| Compound | System | Functional | Remark | Result |
|---|---|---|---|---|
| bare Ru(0001) | reaction C4H9S* + H2O → BuSH + OH* at a full inhibitor layer of butanethiol (bound by BuSH → C4H9S* + ½ H2; 5.7 per nm²), 1.57 nm² cell | rev-vdW-DF2//r²SCAN+rVV10 | r2SCAN+rVV10 missed its lab check on layers' densities and losses; a higher saddle may lie on the way | activation barrier (from the adsorbed state) 1.01 eV; transition-state energy (relative to the separated reactants) 0.99 eV |
| Si0.5Ge0.5(100)-(2×1) slab with every dimer atom bonded to a single Cl | etch step (*Si)SiCl3 → *SiCl + SiCl2(g) (SiCl2 leaving; once the site has reacted with 2 Cl2), 1.22 nm² surface cell | ωB97M-V//r²SCAN+rVV10 | r2SCAN+rVV10 missed its lab check on barriers; includes the strain of a crowded layer; one random arrangement of the alloy | activation barrier 0.90 eV; reverse barrier (from the adsorbed products) 0.42 eV |
| amorphous SiO2 with 4.1 OH per nm² | reaction O-H* + BuCCH → O-(BuCCH·H)* (BuCCH = 1-hexyne), 1.45 nm² cell | rev-vdW-DF2//r²SCAN+rVV10 | r2SCAN+rVV10 missed its lab check on barriers; one patch of a glass that a learned potential made; the slab has a lower form | activation barrier (from the adsorbed state) 1.40 eV; transition-state energy (relative to the separated reactants) 0.51 eV |
| clean Cu(111) | reaction AlMe3 → C3H8Al* + H* (by C-H scission; AlMe3 = trimethylaluminium), 0.88 nm² supercell | r²SCAN+rVV10 | this method missed its lab check on barriers | activation barrier (from the adsorbed state) 1.01 eV; transition-state energy (relative to the separated reactants) -0.09 eV |
| clean TiN(100) | reaction Mo(cht)(CO)3 → C10H7MoO3* + H* (by C-H scission, on the surface's metal atoms; Mo(cht)(CO)3 = tricarbonyl(cycloheptatriene)molybdenum), 1.16 nm² supercell | optB88-vdW//r²SCAN+rVV10 | r2SCAN+rVV10 missed its lab check on barriers; the adsorbed molecule has a nearly broken bond | activation barrier (from the adsorbed state) 1.64 eV |
| Si(100)-(2×1), with one H on each dimer atom | etch step (*Si)2(*SiH)SiH + H2O(g) → (*Si)2SiH(OH) + *SiH2 (H2O breaking the Si-Si dimer bond), 1.18 nm² cell | RPBE//r²SCAN+rVV10 | r2SCAN+rVV10 missed its lab check on barriers | activation barrier (from the adsorbed state) 1.36 eV; transition-state energy (relative to the separated reactants) 1.47 eV; reverse barrier 1.71 eV; overall barrier (largest rise from any state to a later one) 1.47 eV |
| bare GaP(110) | reaction Si (adatom) + Ga (top layer) → Si (top layer) + Ga (adatom) (an adatom's exchange into the top layer), 1.25 nm² surface cell | HSE06-D3(BJ)//r²SCAN+rVV10 | not checked against measurements | activation barrier 0.84 eV; reverse barrier 1.83 eV; overall barrier (largest rise from any state to a later one) 0.84 eV |
| clean Mo(110) | reaction Ru(dmbd)(CO)3 → Ru(CO)3* + dmbd* (Ru(dmbd)(CO)3 = tricarbonyl(2,3-dimethylbutadiene)ruthenium), 1.12 nm² supercell | RPBE//r²SCAN+rVV10 | r2SCAN+rVV10 missed its lab check on barriers; from a constrained structure, not a true saddle | activation barrier (from the adsorbed state) 1.13 eV; transition-state energy (relative to the separated reactants) -1.24 eV |
| a-HfO2 with an OH site density of 6.7 sites/nm² | reaction O-H* + Hf(NEtMe)4 → O-Hf(NEtMe)3* + HNEtMe (Hf(NEtMe)4 = tetrakis(ethylmethylamido)hafnium) at a full inhibitor layer of acetic acid (bound by AcOH + OH* → C2H3O2* + H2O; 6.7 per nm²), less one molecule per cell,, 1.19 nm² supercell | ωB97M-V//r²SCAN+rVV10 | not checked against measurements; a surface atom is drawn up, over an unknown barrier; crowded by its periodic images; from a constrained structure, not a true saddle; one patch of a glass that a learned potential made; the true top may be higher | activation barrier (from the adsorbed state) 1.01 eV |
| amorphous Si3N4 surface with 4.3 NH2 nm⁻² and 4.3 NH nm⁻² | reaction [C5H7O2]* + Ru(EtCp)(dmpd) → dmpd* + [C5H7O2]Ru(EtCp) (Ru(EtCp)(dmpd) = (2,4-dimethylpentadienyl)(ethylcyclopentadienyl)ruthenium) at a full inhibitor layer of acetylacetone (enol) (bound by Hacac + NH2* → C5H7O2* + NH3; 3.4 per nm²), less one molecule per cell,, 1.16 nm² supercell | HSE06-D3(BJ)//r²SCAN+rVV10 | not checked against measurements; crowded by its periodic images; from a constrained structure, not a true saddle; its edge-sharing tetrahedra may be unusually reactive; one patch of a glass that a learned potential made; the slab has a lower form | activation barrier (from the adsorbed state) 7.35 eV |
| (10-10) surface of AlN with one NH2 group on each outermost aluminum atom and one hydrogen atom on each outermost nitrogen atom | reaction N-AlMe(OiPr)* + N → N-Al(OiPr)(CH2)* + NH (hydrogen abstraction by a radical; following N-H* + AlMe2(OiPr) → N-AlMe(OiPr)* + CH4; the grafted Al is bonded to one N and one NH2 of the surface), 0.93 nm² supercell | RPBE//r²SCAN+rVV10 | not checked against measurements | activation barrier (from the adsorbed state) 0.62 eV; transition-state energy (relative to the separated reactants) 0.66 eV; reverse barrier (from the adsorbed products) 0.12 eV; overall barrier (largest rise from any state to a later one, desorption included) 0.66 eV |
| clean GaN(0001)-(2×2) with Ga adatoms | reaction SiH4(g) → SiH3* + H* (dissociative adsorption; SiH3 goes to the Ga adatom and H to the Ga rest atom) at an adatom and the nearest rest atom (bare Ga and bare Ga), 1.05 nm² surface cell | RPBE//r²SCAN+rVV10 | r2SCAN+rVV10 missed its lab check on barriers; other bonds change too | activation barrier (from the adsorbed state) 0.29 eV; transition-state energy (relative to the separated reactants) 0.40 eV; overall barrier (largest rise from any state to a later one) 0.40 eV |